Calculated properties

Within r²SCAN, Pt₇SbS₈ (P1, #1) (intermediate pair) is found to have a calculated energy gap between occupied and unoccupied states of 0.000 eV.

Within DSH, Hg substituting for Ga in delafossite CuGaO2 (R-3m) (14.3% Hg) (remark: doubtful) is found to have a calculated energy gap between occupied and unoccupied states of 0.000 eV.

Y replacing Ti in baddeleyite titanium(IV) oxide (Y doping level: 25%) was studied in HSEsol, where its calculated energy gap between occupied and unoccupied states equals 2.357 eV, its net spin magnetic moment per cell equals 1 μ_B and its largest local spin magnetic moment μ_spin equals 0.568 μ_B.

Within HISS, Na₆Np₂O₇N (Cmmm, #65) (close dopant pair) is found to have a calculated energy gap between occupied and unoccupied states of 0.599 eV, a net spin magnetic moment per cell of 6 μ_B and a largest local spin magnetic moment μ_spin of 1.750 μ_B.

Within HSE06, a neutral Sb-on-Ga antisite (site 1 of 3) in In4Ga3Sb7 (Cm) (42-atom cell) is found to have a calculated energy gap between occupied and unoccupied states of 0.000 eV.

Within LDA, Sb replacing S in Ag₂In₂SSe₃ (C2, #5) (on 1 of 4 sublattice sites) is found to have a calculated energy gap between occupied and unoccupied states of 0.000 eV.

A neutral Ni vacancy in NiHgF₆ (R3̄, #148) (32-site supercell) was studied in HSE06, where its calculated energy gap between occupied and unoccupied states equals 0.000 eV, its net spin magnetic moment per cell equals 2 μ_B and its largest local spin magnetic moment μ_spin equals 0.225 μ_B.

Fe replacing Cu in wurtzite-stannite copper zinc silicon selenide (on 1 of 8 sublattice sites) was studied in r2SCAN0, where its calculated energy gap between occupied and unoccupied states equals 1.919 eV, its net spin magnetic moment per cell equals 3 μ_B and its largest local spin magnetic moment μ_spin equals 2.837 μ_B.

Within GGA-PBEsol, Ge replacing B (next to 2 P and 2 Sb) in B₄P₂AsSb (Pmm2, #25) (on 1 of 16 sublattice sites) is found to have a calculated energy gap between occupied and unoccupied states of 0.000 eV.

Within HSE06, a neutral Au vacancy in CaAuAs (P31m, #157) (27-site supercell) is found to have a calculated energy gap between occupied and unoccupied states of 0.000 eV.

Within HSE06, neutral antisite Al on the In sublattice in CuInAl₄O₈ (F4̄3m, #216) (56-site supercell) is found to have a calculated energy gap between occupied and unoccupied states of 1.595 eV.

A neutral Ti vacancy in TiMnO₄ (P2₁/c, #14) (36-site supercell) was studied in DD-PBE0, where its calculated energy gap between occupied and unoccupied states equals 0.359 eV, its net spin magnetic moment per cell equals 4 μ_B and its largest local spin magnetic moment μ_spin equals 2.505 μ_B.

Within HSE06, Ga replacing Zn in Mg₂ZnSb₂ (P3m1, #156) (on 1 of 9 sublattice sites) is found to have a calculated energy gap between occupied and unoccupied states of 0.000 eV.

Within GGA-PBEsol, In substituting for Ga (site 3 of 3) in Ga3AlAs2Sb2 (Pm) (1 in 12) is found to have a calculated energy gap between occupied and unoccupied states of 0.000 eV.

Sb substituting for Se (next to 3 Zr) in ZrSn3S6Se2 (P3m1) (1 in 6) was studied in GAM (remark: doubtful: the moment doesn't fit the electron count, so bands are partly filled on this k-mesh), where its calculated energy gap between occupied and unoccupied states equals 0.000 eV.

A neutral Se vacancy (2-fold site) in InGaSe₃ (C2/m, #12) (30-site supercell) was studied in rVV10, where its calculated energy gap between occupied and unoccupied states equals 0.195 eV.

Within HSE06, Ti substituting for Ga in zinc-blende GaAs (F-43m) (1 in 16) is found to have a calculated energy gap between occupied and unoccupied states of 0.732 eV, a net spin magnetic moment per cell of 1 μ_B and a largest local spin magnetic moment μ_spin of 0.862 μ_B.

N replacing O (site 4 of 5) in MgZn₄O₅ (R3m, #160) (N doping level: 6.67%) was studied in HSE06, where its calculated energy gap between occupied and unoccupied states equals 1.509 eV.

A neutral Te vacancy (4-fold site) in K₂Te₅ (C2/m, #12) (28-site supercell) was studied in GGA-PBEsol, where its calculated energy gap between occupied and unoccupied states equals 0.000 eV.

Within r2SCAN0, In substituting for Sn in CdSnO3 (P21/m) (1 in 6) is found to have a calculated energy gap between occupied and unoccupied states of 1.627 eV, a net spin magnetic moment per cell of 1 μ_B and a largest local spin magnetic moment μ_spin of 0.696 μ_B.

Within HSE06, P replacing N (site 2 of 3) in Ga₆Al₂N₃As₅ (P1, #1) (on 1 of 6 sublattice sites) is found to have a calculated energy gap between occupied and unoccupied states of 0.000 eV.

Within LDA, a neutral Pb self-interstitial in Pb₄Se₃Te (Cmmm, #65) (32-site supercell) is found to have a calculated energy gap between occupied and unoccupied states of 0.000 eV.

Within rVV10, Pd replacing Ru in B20 RuGe (P2₁3, #198) (on 1 of 16 sublattice sites) is found to have a calculated energy gap between occupied and unoccupied states of 0.000 eV.

Nb replacing Bi in tetragonal scheelite bismuth vanadium tetraoxide (on 1 of 4 sublattice sites) was studied in HSE06, where its calculated energy gap between occupied and unoccupied states equals 1.383 eV, its net spin magnetic moment per cell equals 2 μ_B and its largest local spin magnetic moment μ_spin equals 0.774 μ_B.